Simulation summary

r2SCAN+rVV10 predicts that orthorhombic CoPd₂Te₂ (space group Ibam) has an elongation of the equilibrium shape of 1.01, a flatness of the equilibrium shape of 1.74, a share of the equilibrium shape on its main form of face of 41 %, a mean surface energy of the equilibrium shape of 0.905 J/m², a formation energy of a 5 nm particle of -0.107 eV per atom and a sphericity of the equilibrium shape of 0.88. r2SCAN+rVV10 predicts that monoclinic Ca₂CuGa (space group P2₁/m) has an elongation of the equilibrium shape of 1.1, a flatness of the equilibrium shape of 1.28, a share of the equilibrium shape on its main form of face of 27 %, a mean surface energy of the equilibrium shape of 0.799 J/m², a formation energy of a 5 nm particle of -0.131 eV per atom and a sphericity of the equilibrium shape of 0.92. r2SCAN+rVV10 predicts that monoclinic K₃BS₃ (space group P2₁/c) has an elongation of the equilibrium shape of 1.24, a flatness of the equilibrium shape of 1.23, a share of the equilibrium shape on its main form of face of 29 %, a mean surface energy of the equilibrium shape of 0.317 J/m², a formation energy of a 5 nm particle of -1.169 eV per atom and a sphericity of the equilibrium shape of 0.89. r2SCAN+rVV10 gives monoclinic Sr₃Al₂As₄ (space group C2/c) an elongation of the equilibrium shape of 1.05, a flatness of the equilibrium shape of 1.126, a share of the equilibrium shape on its main form of face of 20 %, a mean surface energy of the equilibrium shape of 0.77 J/m², a formation energy of a 5 nm particle of -1.004 eV per atom and a sphericity of the equilibrium shape of 0.93. r²SCAN predicts that Nb3B2 (space group P4/mbm) has an elongation of the equilibrium shape of 1, a flatness of the equilibrium shape of 1.04, a share of the equilibrium shape on its main form of face of 36.4 %, a mean surface energy of the equilibrium shape of 3.13 J/m², a formation energy of a 5 nm particle of -0.404 eV per atom and a sphericity of the equilibrium shape of 0.96. r²SCAN gives tetragonal Sn₃Ge (space group P-4m2) an elongation of the equilibrium shape of 1.01, a flatness of the equilibrium shape of 1, a share of the equilibrium shape on its main form of face of 24 %, a mean surface energy of the equilibrium shape of 0.71 J/m², a formation energy of a 5 nm particle of 0.215 eV per atom and a sphericity of the equilibrium shape of 0.97. r²SCAN predicts that CaIr4Zn8 (space group I4/mmm) has an elongation of the equilibrium shape of 1.09, a flatness of the equilibrium shape of 1, a share of the equilibrium shape on its main form of face of 26 %, a mean surface energy of the equilibrium shape of 1.54 J/m², a formation energy of a 5 nm particle of -0.172 eV per atom and a sphericity of the equilibrium shape of 0.96. r2SCAN+rVV10 predicts that trigonal Y₂Pd₆Sn (space group P-3m1) has an elongation of the equilibrium shape of 1, a flatness of the equilibrium shape of 1.138, a share of the equilibrium shape on its main form of face of 16 %, a mean surface energy of the equilibrium shape of 1.60 J/m², a formation energy of a 5 nm particle of -0.547 eV per atom and a sphericity of the equilibrium shape of 0.97. r²SCAN gives ZrNbC (space group Pnma) an elongation of the equilibrium shape of 1.05, a flatness of the equilibrium shape of 1.098, a share of the equilibrium shape on its main form of face of 31 %, a mean surface energy of the equilibrium shape of 2.32 J/m², a formation energy of a 5 nm particle of -0.326 eV per atom and a sphericity of the equilibrium shape of 0.95. r2SCAN+rVV10 gives tetragonal In₂BiTe (space group P4/mmm) an elongation of the equilibrium shape of 1.02, a flatness of the equilibrium shape of 1, a mean surface energy of the equilibrium shape of 0.43 J/m², a formation energy of a 5 nm particle of -0.097 eV per atom and a share of the equilibrium shape on {001} of 25.5 %. r2SCAN+rVV10 predicts that Nd10In3Te3 (space group P-62m) has an elongation of the equilibrium shape of 1, a flatness of the equilibrium shape of 1.17, a share of the equilibrium shape on its main form of face of 33 %, a mean surface energy of the equilibrium shape of 0.99 J/m², a formation energy of a 5 nm particle of -0.666 eV per atom and a sphericity of the equilibrium shape of 0.95. r2SCAN+rVV10 gives monoclinic PbBi₂TeSe₃ (space group P2₁/m) an elongation of the equilibrium shape of 1.33, a flatness of the equilibrium shape of 1.022, a share of the equilibrium shape on its main form of face of 33 %, a mean surface energy of the equilibrium shape of 0.31 J/m², a formation energy of a 5 nm particle of -0.301 eV per atom and a sphericity of the equilibrium shape of 0.89. r2SCAN+rVV10 predicts that tetragonal Hg₃ZnTe₄ (space group I-42m) has an elongation of the equilibrium shape of 1, a flatness of the equilibrium shape of 1.194, a share of the equilibrium shape on its main form of face of 50 %, a mean surface energy of the equilibrium shape of 0.30 J/m², a formation energy of a 5 nm particle of -0.171 eV per atom and a sphericity of the equilibrium shape of 0.91. r2SCAN+rVV10 predicts that CeAuSb2 (space group P4/nmm) has an elongation of the equilibrium shape of 1.07, a flatness of the equilibrium shape of 1, a mean surface energy of the equilibrium shape of 0.94 J/m², a formation energy of a 5 nm particle of -0.607 eV per atom, a sphericity of the equilibrium shape of 0.95 and a share of the equilibrium shape on {001} of 0.5 %. r²SCAN predicts that tetragonal Co₈Pd (space group I4/mmm) has an elongation of the equilibrium shape of 1.04, a flatness of the equilibrium shape of 1, a share of the equilibrium shape on its main form of face of 43 %, a mean surface energy of the equilibrium shape of 2.25 J/m², a formation energy of a 5 nm particle of 0.240 eV per atom and a sphericity of the equilibrium shape of 0.95. r²SCAN gives orthorhombic Hf₄GaN₂ (space group Cmcm) an elongation of the equilibrium shape of 1.09, a flatness of the equilibrium shape of 1.03, a share of the equilibrium shape on its main form of face of 45.2 %, a mean surface energy of the equilibrium shape of 1.93 J/m², a formation energy of a 5 nm particle of -1.068 eV per atom and a sphericity of the equilibrium shape of 0.91. r²SCAN gives orthorhombic Pm₃Si₅ (space group Fdd2) (remark: with most of the surface rearranged) an elongation of the equilibrium shape of 1.01, a flatness of the equilibrium shape of 1.14, a share of the equilibrium shape on its main form of face of 42 %, a mean surface energy of the equilibrium shape of 1.01 J/m², a formation energy of a 5 nm particle of -0.565 eV per atom and a sphericity of the equilibrium shape of 0.94. r²SCAN predicts that trigonal Zr₁₀Al₆O (space group P-31m) has an elongation of the equilibrium shape of 1, a flatness of the equilibrium shape of 1.07, a share of the equilibrium shape on its main form of face of 17 %, a mean surface energy of the equilibrium shape of 1.751 J/m², a formation energy of a 5 nm particle of -0.471 eV per atom and a sphericity of the equilibrium shape of 0.98. r²SCAN gives orthorhombic Ti₃Co₅ (space group Cmmm) an elongation of the equilibrium shape of 1, a flatness of the equilibrium shape of 1.01, a mean surface energy of the equilibrium shape of 2.428 J/m², a formation energy of a 5 nm particle of -0.038 eV per atom and a sphericity of the equilibrium shape of 0.95. r²SCAN predicts that monoclinic Fe₈Co₂Ga (space group C2/m) has an elongation of the equilibrium shape of 1.03, a flatness of the equilibrium shape of 1.03, a mean surface energy of the equilibrium shape of 2.37 J/m², a formation energy of a 5 nm particle of 0.125 eV per atom and a sphericity of the equilibrium shape of 0.96. r2SCAN+rVV10 gives monoclinic GeSi₂Se₆ (space group C2/c) an elongation of the equilibrium shape of 1.19, a flatness of the equilibrium shape of 1.404, a mean surface energy of the equilibrium shape of 0.42 J/m², a formation energy of a 5 nm particle of -0.291 eV per atom and a sphericity of the equilibrium shape of 0.90. r2SCAN+rVV10 predicts that monoclinic LaSeS (space group P2₁/c) has an elongation of the equilibrium shape of 1.04, a flatness of the equilibrium shape of 1.14, a share of the equilibrium shape on its main form of face of 32 %, a mean surface energy of the equilibrium shape of 0.752 J/m², a formation energy of a 5 nm particle of -1.983 eV per atom and a sphericity of the equilibrium shape of 0.93. r2SCAN+rVV10 gives orthorhombic iron diboride (space group Pnma) an elongation of the equilibrium shape of 1.079, a flatness of the equilibrium shape of 1.14, a share of the equilibrium shape on its main form of face of 22 %, a mean surface energy of the equilibrium shape of 3.40 J/m², a formation energy of a 5 nm particle of 0.033 eV per atom and a sphericity of the equilibrium shape of 0.95. r²SCAN predicts that trigonal Sc₂Hf₃N₄ (space group P-3m1) has an elongation of the equilibrium shape of 1.09, a flatness of the equilibrium shape of 1, a share of the equilibrium shape on its main form of face of 98 %, a mean surface energy of the equilibrium shape of 1.60 J/m², a formation energy of a 5 nm particle of -1.698 eV per atom and a sphericity of the equilibrium shape of 0.81.